Simulation summary

Co1 Si2 (375), fluorite structure, unreconstructed, terrace ending in a whole Si-Co-Si layer, vicinal to (111), second lowest-energy edge termination in PBEsol at midway chemical potentials, whose least coordinated atom is Si with 5 neighbours, stoichiometric
functional: LDA on rescaled PBEsol geometries
remark: not checked against measurements
E_surf: 2.22 J/m^2

M-phase (P21/c) ZrO₂ (1̄01) film with 8 layers of metal ions and vacuum on both sides, in-plane lattice relaxed, with areas as cut, bare
functional: LDA on r2SCAN+rVV10 geometries
remark: not checked against measurements
E_surf (mean of both faces): 1.49 J/m^2
ΔE_tot w.r.t. the bulk P21/c phase: 411.2 meV per cation
absolute electrostatic potential energy difference between the vacuum regions on either side of the slab: 0.01 eV

a free-standing (110) film of 8 cation layers cut from monoclinic (P21/c) HfO2, with 3 × (O replaced by 2 F) on each face per 38 Å² cell
functional: PBEsol on r2SCAN+rVV10 geometries
remark: not checked against measurements
E_surf (mean of both faces, relative to the crystal and free HF and H2O at 0 K): -0.62 J/m^2
relative energy (references: monoclinic P21/c bulk, free HF and free H₂O, 0 K): -182.8 meV per cation
substitution energy per O replaced with 2 F, relative to the clean slab, with HF as reactant and H₂O as by-product (negative if exothermic): -1.693 eV
absolute electrostatic potential energy difference between the vacuum regions on either side of the slab: 0.00 eV

a free-standing (111) film of 5 cation layers cut from polar orthorhombic (Pca21) Hf0.5Zr0.5O2, polar axis c, Hf and Zr in alternate planes, with 3 H2O taken up on each face and 1 × (H⁺ taken off on the positive face and H⁺ added on the negative face) per 45 Å² cell
functional: r2SCAN+rVV10
remark: not checked against measurements
E_surf (mean of both faces, relative to the crystal and free H2O at 0 K): 0.09 J/m^2
energy above the monoclinic bulk (space group P21/c), with H₂O referenced to the free molecule at 0 K: 63.2 meV per cation
energy of the parent bulk crystal relative to the bulk monoclinic (P21/c) phase: 38.7 meV per cation
H₂O adsorption energy per cell relative to the bare film (negative = favorable): -8.928 eV

Mo3 Si1 (211) (Pm3̄n, cubic), outer planes as cut: Mo2/Mo2/Mo2Si2/Mo2 at depths of 0.0/1.0/1.5/2.0 Å
functional: RPBE//rev-vdW-DF2
remark: not checked against measurements
E_surf (at mid-range chemical potentials): 2.83 J/m^2

cubic MgO (110) slab model (rock salt, Fm-3m, 10 cation layers, no substrate), at -2% biaxial strain, bare
functional: PBEsol on r2SCAN+rVV10 geometries
remark: not checked against measurements
E_surf (mean of both faces, relative to the equally strained crystal): 2.40 J/m^2
energy relative to the bulk rock salt (Fm-3m) phase without strain: 386.6 meV per cation
energy of the equally strained crystal that it was cut from relative to the bulk rock salt (Fm-3m) phase without strain: 29.4 meV per cation
absolute electrostatic potential energy difference between the vacuum regions on either side of the slab: 0.00 eV

freestanding (0001)-oriented α-Ga₂O₃ (corundum structure, R3̄c) film 6 cation layers thick, indexed on a 5.0 × 5.0 × 13.4 Å cell, bare
functional: r2SCAN on r2SCAN+rVV10 geometries
remark: not checked against measurements
E_surf (mean of both faces): 1.26 J/m^2
energy relative to the bulk β (C2/m) phase: 311.7 meV per cation
energy of the crystal that it was cut from relative to the bulk β (C2/m) phase: 28.6 meV per cation
absolute electrostatic potential energy difference between the vacuum regions on either side of the slab: 0.01 eV

freestanding (0001)-oriented α-Al₂O₃ (corundum structure, R3̄c) film 8 cation layers thick, indexed on a 4.8 × 4.8 × 13.0 Å cell, with 2 H2O taken up on each face per 20 Å² cell
functional: r2SCAN on r2SCAN+rVV10 geometries
remark: the same calculation in r2SCAN+rVV10 missed its lab check
E_surf (mean of both faces, relative to the crystal and free H2O at 0 K): -0.27 J/m^2
reaction energy per H₂O taken up by the bare film (negative if exothermic): -1.335 eV

Cu (Fm-3m), (11 -1 1) surface, unreconstructed, vicinal to (100)
functional: r2SCAN+rVV10 on rescaled PBEsol geometries
remark: not checked against measurements
E_surf: 2.06 J/m^2

NiAl (Pm-3m), (210) surface, outer planes as cut: Ni/Al/Ni/Al at depths of 0.0/0.6/1.3/1.9 Å
functional: r2SCAN+rVV10//rev-vdW-DF2
remark: not checked against measurements
E_surf (at mid-range chemical potentials): 2.72 J/m^2

cubic GaN (100) slab model (rock salt, Fm-3m, 8 cation layers, no substrate), bare
functional: one-shot HSE06 on r2SCAN+rVV10 orbitals and geometries
remark: not checked against measurements
E_surf (mean of both faces): 1.02 J/m^2
E_rel (ref. bulk WZ, P63mc): 1113.8 meV per cation
energy of the crystal that it was cut from relative to the bulk wurtzite (P63mc) phase: 971.7 meV per cation

TiN (Fm-3m), (3 -1 1) surface, unreconstructed, vicinal to (100), second lowest-energy edge termination in PBEsol at midway chemical potentials, whose least coordinated atom is Ti with 3 neighbours, with 0.5 fewer N atoms per period than the crystal and its terraces would have
functional: DFT-PBEsol
remark: not checked against measurements
E_surf (chemical potentials midway between the pure elements' limits): 2.96 J/m^2